{"compound": "MnFeSb", "space_group": "P4/nmm", "method": "PET-OMat-S (machine-learned potential)", "formation energy from the elements [eV atom⁻¹]": 0.03}
{"compound": "Sb2SeTe2", "system": "free-standing 2D crystal", "method": "DFT (PBE)", "formation energy from the elements [eV atom⁻¹]": -0.15}
{"compound": "hexagonal Zr6CoAlSb", "space_group": "P-62c, hexagonal", "method": "MACE-MPA-0 (machine-learned potential)", "remark": "doubtful: it relaxed to a cell whose proportions differ from the given one's by over 8%", "formation energy from the elements [eV atom⁻¹]": -0.46}
{"compound": "monoclinic VSnS4", "space_group": "P2/m, monoclinic", "method": "PBE+D3(BJ)", "formation energy from the elements [eV atom⁻¹]": -0.66}
{"compound": "orthorhombic GaAlN2", "space_group": "Pmn21, orthorhombic", "method": "DFT (r2SCAN)", "formation energy from the elements [eV atom⁻¹]": -1.17}
{"compound": "monoclinic SnPb8Si", "space_group": "Cm, monoclinic", "method": "DFT (r2SCAN)", "formation energy from the elements [eV atom⁻¹]": 0.22}
{"compound": "trigonal GeIn2Sb2Te7", "space_group": "P3m1, trigonal", "method": "DFT-LDA", "formation energy from the elements [eV atom⁻¹]": -0.17}
{"compound": "orthorhombic ZrTi2VSi8", "space_group": "Pmm2, orthorhombic", "method": "MACE-MPA-0 (machine-learned potential)", "formation energy from the elements [eV atom⁻¹]": -0.51}
{"compound": "tetragonal HgZnSiSe4", "space_group": "I-4, tetragonal", "method": "PET-OMAD-S (machine-learned potential)", "formation energy from the elements [eV atom⁻¹]": -0.43}
{"compound": "K2Ca2Cl5Br", "space_group": "Cmmm", "method": "DFT (PBEsol)", "formation energy from the elements [eV atom⁻¹]": -2.21}
{"compound": "trigonal Mg4S2SeTe", "space_group": "P3m1, trigonal", "method": "DFT-LDA", "formation energy from the elements [eV atom⁻¹]": -1.18}
{"compound": "orthorhombic In2ZnGe", "space_group": "Cmcm, orthorhombic", "method": "DFT (r2SCAN)", "remark": "doubtful: it includes the strain energy of another functional's geometry", "formation energy from the elements [eV atom⁻¹]": 0.18}
{"compound": "NaH", "space_group": "Fm-3m", "measured": "formation enthalpy = -13.7 kcal/mol (rock-salt, 298 K)", "method": "DFT-LDA", "formation energy from the elements [eV atom⁻¹]": -0.37}
{"compound": "tetragonal TiFePdSi2", "space_group": "I-4m2, tetragonal", "method": "DFT (PBEsol)", "remark": "doubtful: it includes the strain energy of another functional's geometry", "formation energy from the elements [eV atom⁻¹]": -0.52}
{"compound": "monoclinic Cd4N6ICl", "space_group": "C2, monoclinic", "method": "PET-OMat-S (machine-learned potential)", "remark": "doubtful: it relaxed to a cell whose proportions differ from the given one's by over 8%", "formation energy from the elements [eV atom⁻¹]": 0.41}
{"compound": "rhombohedral Cs2HgS2O6", "space_group": "R-3m, rhombohedral", "method": "BLYP", "formation energy from the elements [eV atom⁻¹]": -1.44}
{"compound": "HfVS4", "space_group": "C2/m", "system": "spins ferromagnetic", "method": "PBE+D3(BJ)", "formation energy from the elements [eV atom⁻¹]": -1.26}
{"compound": "monoclinic Mg2GeSiN4", "space_group": "Pc, monoclinic", "method": "DFT (PBEsol)", "remark": "doubtful: it includes the strain energy of another functional's geometry", "formation energy from the elements [eV atom⁻¹]": -0.95}
{"compound": "trigonal V2HfCN2", "space_group": "P3m1, trigonal", "method": "SevenNet-l3i5 (machine-learned potential)", "formation energy from the elements [eV atom⁻¹]": -1.04}
{"compound": "tetragonal CaMn2O4", "space_group": "I41/a, tetragonal", "method": "DFT (PBEsol)", "remark": "not the ground state", "formation energy from the elements [eV atom⁻¹]": -2.11}
{"compound": "trigonal TlAlPAs", "space_group": "P3m1, trigonal", "method": "SevenNet-0 (machine-learned potential)", "formation energy from the elements [eV atom⁻¹]": -0.16}
{"compound": "Co2AgTi", "space_group": "P-6m2", "method": "SevenNet-0 (machine-learned potential)", "formation energy from the elements [eV atom⁻¹]": 0.10}
{"compound": "monoclinic ZrMnFe", "space_group": "Cm, monoclinic", "method": "DFT (PBE)", "formation energy from the elements [eV atom⁻¹]": -0.21}
{"compound": "Sc2GaAlO6", "space_group": "P-6m2", "method": "DFT (r2SCAN)", "remark": "doubtful: it includes the strain energy of another functional's geometry", "formation energy from the elements [eV atom⁻¹]": -3.30}